Simulation summary

| compound | symmetry | system | theory | remark | result |
|---|---|---|---|---|---|
| trigonal AlGaMnS4 | P3m1 | - | r2SCAN+rVV10 | - | crystal density 3.24 g/cc; decomposition energy ΔE_d (compound minus competing phases) 33 meV per atom; cohesive energy 4.27 eV atom⁻¹ |
| LuO3V perovskite | - | - | r2SCAN+U | not an altermagnet | maximum spin polarization of the current over all directions 0.00 %; largest altermagnetic splitting between spin-up and spin-down bands 0.00 eV; mean altermagnetic band splitting 0.000 eV |
| trigonal AlCo2Si2 | P3m1 | - | r2SCAN | - | V/N 12 Å³/atom |
| cubic BiNb6Tc | Pm-3 | - | r2SCAN | - | V/N 18 Å³/atom |
| monoclinic Cr2O6YZr | P2_1 | - | r2SCAN | - | net spin moment 0.0 μB/atom |
| orthorhombic AlB2Fe2 | Pbam | double counting: fixed, bands: r2scan, kelvin: 600 | r2SCAN+DMFT at 600 K with a fixed double counting | - | magnetic-ion PDOS normalized to the total DOS at the poorer DMFT gap edge (0 when the gap is absent or determined by a wide band) 0.00 % |
| SrAlO2F | Cc | - | r2SCAN | - | net spin moment 0.0 μB/atom |
| tetragonal Co2RhSi | P4_2/mnm | - | r2SCAN | - | max. atomic moment 1.64 Bohr magnetons; magnetic polarization J 0.00 T; abs((N_↑ − N_↓)/(N_↑ + N_↓)) at E_F 0.00 %; energy change from FM to the most stable non-FM ordering -15 meV per magnetic atom |
| BaNi9 | P-3 | double counting: fixed, bands: pbesol, kelvin: 600 | PBEsol+DMFT at 600 K with a fixed double counting | - | magnetic-ion PDOS normalized to the total DOS at the poorer DMFT gap edge (0 when the gap is absent or determined by a wide band) 0.00 % |
| monoclinic B8Zr | Cm | - | r2SCAN | - | formation enthalpy -0.3 eV atom⁻¹ |
| AuRuO2 | P-421m | - | r2SCAN | - | V/N 13 Å³/atom |
| monoclinic Co2RuSb4 | P2_1/c | - | r2SCAN+rVV10 | - | V/N 19 Å³/atom |
| monoclinic F3N2Ru2 | C2/c | - | r2SCAN+rVV10 | - | V/N 11 Å³/atom |
| tetragonal Al4Si3 | P4/mmm | - | r2SCAN | - | net spin moment 0.0 μB/atom |
| monoclinic Al4Be15O21 | Cm | gap: HSE06, wavelength: 150, thickness: 500 | r2SCAN | - | theoretical E_P at the smallest direct gap 8.98 eV |
| monoclinic Cr2GeTe3 | P2_1/m | - | r2SCAN+rVV10 | the magnetic order is undecided | max. atomic moment 3.53 Bohr magnetons; magnetic polarization J 0.50 T; abs((N_↑ − N_↓)/(N_↑ + N_↓)) at E_F 78 %; energy change from FM to the most stable non-FM ordering 0.0 meV per magnetic atom |
| NiSb3O6 | P-1 | - | r2SCAN+U+rVV10 | - | crystal density 5.97 g/cc; decomposition energy ΔE_d (compound minus competing phases) 76 meV per atom |
| triclinic Ba2Mn2O5 | P1 | - | r2SCAN | - | crystal density 5.83 g/cc; cohesive energy 5.29 eV atom⁻¹ |
| La2ZnNiS6 | P21/c | - | r2SCAN+rVV10 | - | crystal density 4.85 g/cc; decomposition energy ΔE_d (compound minus competing phases) 103 meV per atom; cohesive energy 4.86 eV atom⁻¹ |
| rhombohedral LaNiO3 | R-3c | (11-20) facet | r2SCAN | - | work function 5.7 eV |
| monoclinic Lu2MoO5 | C2/m | - | r2SCAN | - | crystal density 8.63 g/cc; decomposition energy ΔE_d (compound minus competing phases) 32 meV per atom; cohesive energy 6.76 eV atom⁻¹ |
| hexagonal HgNaP | P6_3/mmc | - | r2SCAN | - | energy difference (half-Heusler minus reference structure) 51 meV per atom |
| rhombohedral Mg5Si | R-3m | - | r2SCAN | - | formation enthalpy 0.1 eV atom⁻¹ |
| orthorhombic GeS3Tl2 | Cmc2_1 | (100) facet | r2SCAN | - | IP 4.8 eV |